Within rVV10, AlBCSe [P3m1] (lattice parameters set to AlBCS values) is found to have an electronic density of states near the Fermi level (within about 0.2 eV) of 0.253 states/eV per atom and a mean Fermi velocity ⟨vF⟩ of 9.428 10⁵ m/s.